First-principles data

## indium gallium oxide (amorphous, 1 In per 5 Ga), Ga atom (bonded to 4 O; 3.61 Å from the defect) at an O vacancy holding one H (charge +1; as H on metal; the missing O was bonded to 1 In and 2 Ga; nearest metals Ga at 2.0 Å, In at 2.1 Å, Ga at 3.0 Å, Ga at 3.1 Å and Ga at 3.6 Å)
r2SCAN results
remark: such values missed their lab check; a learned potential made the glass
C_Q (e²qQ/h) of ⁷¹Ga: 22.4 MHz
EFG tensor asymmetry: 0.87

## amorphous In-Ga-Zn oxide (In:Ga:Zn = 3:2:1), Ga atom (bonded to 4 O at 1.85 to 1.90 Å), defect-free, quenched sample 3
r2SCAN with semicore states results
remark: such values missed their lab check; a learned potential made the glass
C_Q (e²qQ/h) of ⁷¹Ga: 11.1 MHz

## amorphous In-Ga oxide (In:Ga = 1:1), Ga atom (bonded to 5 O; 3.94 Å from the defect) at an O vacancy with one H 3.2 Å away (charge -1; as H on metal; the missing O was bonded to 1 In and 2 Ga; the metals nearest to the vacant site are In at 1.7 Å, Ga at 1.7 Å, Ga at 2.2 Å, Ga at 2.6 Å and Ga at 3.5 Å)
r2SCAN results
remark: such values missed their lab check; a learned potential made the glass; metals trap two of the electrons, and in HSE06 such forms are almost never as stable as charge +1; includes a lasting rearrangement of the glass
C_Q (e²qQ/h) of ⁷¹Ga: 5.9 MHz
EFG tensor asymmetry: 0.74

## amorphous In-Ga-Zn oxide (In:Ga:Zn = 4:1:1), Ga atom (bonded to 4 O at 1.79 to 1.93 Å), defect-free, quenched sample 5
r2SCAN with semicore states results
remark: such values missed their lab check; a learned potential made the glass
C_Q (e²qQ/h) of ⁷¹Ga: 27.7 MHz

## gallium zinc oxide (amorphous, 2 Ga per 1 Zn), Ga atom (bonded to 5 O; to 4 O without the defect; 3.13 Å from the defect) at an O vacancy (charge +2; the missing O was bonded to 2 Ga and 1 Zn; nearest metals Ga at 2.3 Å, Zn at 2.3 Å, Ga at 2.4 Å, Ga at 3.1 Å and Ga at 3.4 Å)
r2SCAN results
remark: such values missed their lab check; a learned potential made the glass
C_Q (e²qQ/h) of ⁷¹Ga: -15.6 MHz
EFG tensor asymmetry: 0.30

## amorphous Ga-Zn oxide (Ga:Zn = 1:1), Ga atom (bonded to 4 O; 3.58 Å from the defect) at an O vacancy (charge 0; the missing O was bonded to 2 Ga and 1 Zn; nearest metals Ga at 1.5 Å, Ga at 1.6 Å, Zn at 2.3 Å, Zn at 3.3 Å and Ga at 3.6 Å)
LAK on r2SCAN geometries results
remark: such values missed their lab check; a learned potential made the glass
C_Q (e²qQ/h) of ⁷¹Ga: 10.9 MHz

## gallium zinc oxide (amorphous, 5 Ga per 1 Zn), Ga atom (bonded to 4 O; 3.64 Å from the defect) at interstitial H (charge -1; as H on metal; nearest metals Ga at 1.6 Å, Zn at 2.0 Å, Ga at 3.1 Å, Zn at 3.1 Å and Zn at 3.2 Å)
HSE06 on r2SCAN geometries results
remark: such values missed their lab check; a learned potential made the glass; usually not the lowest form at this charge; includes a lasting rearrangement of the glass
C_Q (e²qQ/h) of ⁷¹Ga: 18.8 MHz

## amorphous Ga2O3, Ga atom (bonded to 5 O; 3.24 Å from the defect) at an O vacancy with one H 2.4 Å away (charge -1; as H on metal; the missing O was bonded to 4 Ga; the metals nearest to the vacant site are Ga at 1.2 Å, Ga at 1.5 Å, Ga at 3.2 Å, Ga at 3.4 Å and Ga at 3.4 Å)
LAK on r2SCAN geometries results
remark: such values missed their lab check; a learned potential made the glass; metals trap two of the electrons
C_Q (e²qQ/h) of ⁷¹Ga: 18.9 MHz

## amorphous indium gallium zinc oxide with an atomic ratio of In:Ga:Zn = 2:3:1, Ga atom (with a share of the trapped electrons; neighbours O at 1.86, 1.93 and 1.94 Å; nearest metal Ga at 2.49 Å; 3.1 Å from the defect) at interstitial H (charge -1; as a hydroxyl; nearest metals In at 2.3 Å, Ga at 2.5 Å, Ga at 2.6 Å, Ga at 2.7 Å and Zn at 3.0 Å)
HSE06 on r2SCAN geometries results
remark: such values missed their lab check; a learned potential made the glass; metals trap two of the electrons, and in HSE06 such forms are almost never as stable as charge +1; includes a lasting rearrangement of the glass
C_Q (e²qQ/h) of ⁷¹Ga: -25.1 MHz
EFG tensor asymmetry: 0.69

## indium gallium oxide (amorphous, 2 In per 1 Ga), Ga atom (bonded to 4 O; 3.34 Å from the defect) at an O vacancy (charge +2; the missing O was bonded to 3 In and 1 Ga; nearest metals In at 2.4 Å, Ga at 2.5 Å, In at 2.5 Å, In at 2.6 Å and Ga at 3.3 Å)
HSE06 on r2SCAN geometries results
remark: such values missed their lab check; a learned potential made the glass; includes a lasting rearrangement of the glass; the sign means little, as η is near 1
C_Q (e²qQ/h) of ⁷¹Ga: 19.9 MHz

## amorphous In-Ga oxide (In:Ga = 1:2), Ga atom (bonded to 4 O at 1.79 to 1.91 Å), defect-free, quenched sample 8
r2SCAN with semicore states results
remark: such values missed their lab check; a learned potential made the glass; the sign means little, as η is near 1
C_Q (e²qQ/h) of ⁷¹Ga: 12.7 MHz

## amorphous In-Ga-Zn oxide (In:Ga:Zn = 1:4:1), Ga atom (bonded to 6 O at 1.91 to 2.19 Å), defect-free, quenched sample 6
LAK on r2SCAN geometries results
remark: such values missed their lab check; a learned potential made the glass
C_Q (e²qQ/h) of ⁷¹Ga: 18.1 MHz

## gallium zinc oxide (amorphous, 1 Ga per 2 Zn), Ga atom (neighbours O at 1.83, 1.85, 1.86 and 2.01 Å; nearest metal Zn at 3.15 Å; 3.86 Å from the defect) at an O vacancy (charge +2; the missing O was bonded to 1 Ga and 2 Zn; nearest metals Ga at 1.9 Å, Zn at 2.6 Å, Zn at 3.0 Å, Ga at 3.0 Å and Zn at 3.6 Å)
LAK on r2SCAN geometries results
remark: such values missed their lab check; a learned potential made the glass
C_Q (e²qQ/h) of ⁷¹Ga: 25.1 MHz
EFG tensor asymmetry: 0.31

## amorphous indium gallium zinc oxide with an atomic ratio of In:Ga:Zn = 1:2:1, Ga atom (bonded to 4 O at 1.83 to 2.00 Å), defect-free, quenched sample 6
r2SCAN with semicore states results
remark: such values missed their lab check; a learned potential made the glass
C_Q (e²qQ/h) of ⁷¹Ga: 29.3 MHz